Computed values

With r²SCAN with HSE06 band edges, we obtain for S on Te's site in Cu2HgSiTeS3 (Cm) (in the growth that favours it most) (remark: Its formation energy is below zero at every Fermi level, so either the crystal takes up this defect in bulk, or a competing phase that would limit it isn't listed) a formation energy (charge 0, Fermi level at VBM) of -0.16 eV.

Calculations on F on O's site in Ba2SrSeO6 (Fm-3m) with r²SCAN with HSE06 band edges yield a charge-state transition level (0/+1) referenced to the VBM of 2.98 eV, a charge-state transition level (0/+1) under the CBM of 1.58 eV, a charge-state transition level (-1/0) referenced to the VBM of 3.11 eV and a charge-state transition level (-1/0) under the CBM of 1.46 eV.

With r²SCAN+rVV10 with HSE06 band edges, we obtain for N on Se's site in Ag2Ga2TeSe3 (C2) (site 2b at 0 0.26 0.5) a charge-state transition level (-1/0) referenced to the VBM of 0.04 eV and a charge-state transition level (-1/0) under the CBM of 1.33 eV.

Calculations on the tetragonal AgLaO4Ti (001) surface (P4/nmm, #129) (outermost layer Ag, subsurface O) with r2SCAN yield a surface energy per unit area of 0.52 J m-2.

Calculations on the (0001) surface of CaNi3 (R-3m) (ending in half a plane of Ni over Ca) with r2SCAN yield a mean tensile surface stress (τ_11 + τ_22)/2 of 2.6 N/m.

With r²SCAN+rVV10, we obtain for a self-trapped hole (STH) in monoclinic hafnium trisulphide (P21/m, #11) (remark: no self-trapped carrier was found) a polaron binding energy of 0.00 eV.

Calculations on Al on Ge's site in alpha-GeTe (R3m) with r²SCAN+rVV10 with HSE06 band edges yield a charge-state transition level (0/+1) referenced to the VBM of 0.18 eV, a charge-state transition level (0/+1) under the CBM of 0.55 eV, a charge-state transition level (-1/0) referenced to the VBM of 0.38 eV and a charge-state transition level (-1/0) under the CBM of 0.34 eV.

Calculations on indium at the yttrium position in cubic yttrium(III) oxide (Wyck. 8a, frac. coords. 0 0 0) with r²SCAN with HSE06 band edges yield a ZPL (h⁺ capture at q = -2) of 4.44 eV, a Franck-Condon shift d_FC for capture of a hole by a center of charge -2 of 1.35 eV, a ⟨ħω⟩ (h⁺ capture, initial q = -2) of 43 meV, a HR factor S, lower limit (h⁺ capture, charge state -2) of 31.4, a classical barrier for nonradiative hole capture in charge state -2 of 1.76 eV and an emission peak energy for radiative hole capture in charge state -2 of 3.09 eV.

With HSE06, we obtain for lead at the bismuth position in orthorhombic BiBO a charge-state transition level (0/+1) referenced to the VBM of 0.70 eV, a charge-state transition level (0/+1) under the CBM of 4.68 eV, a charge-state transition level (-1/0) referenced to the VBM of 0.98 eV and a charge-state transition level (-1/0) under the CBM of 4.39 eV.

With r2SCAN, we obtain for the monoclinic As3Be2PSn2 (001) surface (C2, #5) (outermost layer Sn, subsurface As, from the bulk band edges) a conduction band minimum below the vacuum level of 4.01 eV.

Calculations on the (0001) surface of LaPt5 (P6/mmm) (ending in 3 Pt over LaPt2 and, on the other side, ending in LaPt2 over 3 Pt) with r2SCAN yield an average surface energy of the two slab faces of 1.88 J m-2 and a directionally averaged mean tensile surface stress f of 2.2 N/m.

With r²SCAN with HSE06 band edges, we obtain for carbon at the oxygen position in tetragonal Ge3O4 (P42/mbc, #135) (8h site at (0.1, 0.62, 0)) (remark: further charges may be stable) a charge-state transition level (-2/-1) referenced to the VBM of 1.60 eV and a charge-state transition level (-2/-1) under the CBM of 1.58 eV.